Within SevenNet-0 (machine-learned potential), InTiO$_3$ (No. 161) is found to have a bulk modulus of 126 GPa.

A neutral tin self-interstitial in ordered Sn$_{0.25}$Ge$_{0.75}$ (No. 31) (32-atom cell, Sn-rich) was studied in GGA-PBEsol (remark: doubtful: it includes the strain energy of another functional's geometry), where its defect formation energy equals 2.38 eV.

ZnMg$_2$Ba$_3$B$_3$O$_9$F$_3$ (No. 146) was studied in r2SCAN0, where its calculated band gap equals 6.65 eV.

Within LDA, zinc incorporated on the aluminum sublattice in B2 AlNi (1 in 16) is found to have a density of states within about 0.4 eV of the Fermi level of 0.412 states/eV per atom.

Within PBEsol+D3(BJ), selenium incorporated on the arsenic sublattice in GaIn$_2$AsSb$_2$ (No. 31) (1 in 4) (remark: doubtful: it includes the strain energy of another functional's geometry) is found to have a substitution energy of -0.03 eV.

epsilon-FeSi (P213) was studied in MACE-MPA-0 (machine-learned potential), where its volume equals 10.7 Å³ per atom.

Sr4Sb4Bi3P (I4mm) was studied in r²SCAN, where its energy of formation equals -0.60 eV per atom.

Within LDA, the (010) surface plane of ordered Hf$_{0.5}$Zr$_{0.5}$O$_2$ (No. 11) (5.4 Å film) (remark: doubtful: the cell's symmetry or starting geometry may have kept it from a lower structure) is found to have an electron affinity of 2.88 eV.

Within LAK, a neutral Zr vacancy in ZrO2 (P42/nmc) (24-atom cell) is found to have a net spin moment of the cell of 4 μB and a largest spin moment on one atom of 0.677 μB.

A sheet of 2H-PbI2 (P-3m1) (2 layers) was studied in RPBE, where its ionization potential equals 6.22 eV.

Within PET-OMAD-S (machine-learned potential), the (11-20) surface plane of InAuTe$_2$ (No. 160) (4.6 Å film) is found to have a surface energy of 0.15 J/m².

Within PET-MAD-S 1.6+D3(BJ) (machine-learned potential), Al2B3As4P (Cm) is found to have a bulk modulus of 102 GPa.

Within HSE06@PBE, the (010) surface of Al2GeSiO7 (Cm) (7.8 Å film) is found to have a calculated smallest direct gap of 4.811 eV.

Within GGA-PBE, arsenic incorporated on the silicon sublattice in ordered Ge$_{0.875}$Si$_{0.125}$ (No. 146) (1 in 4) is found to have a density of states within about 0.4 eV of the Fermi level of 0.228 states/eV per atom.

The (100) surface plane of α-cristobalite-like CO$_2$ (6.0 Å film) was studied in GGA-PBEsol, where its surface energy equals 0.13 J/m².

Within GGA-PBEsol, the (11-20) surface plane of ZrSiC$_2$ (No. 160) (8.3 Å film) is found to have an ionization potential of 3.41 eV.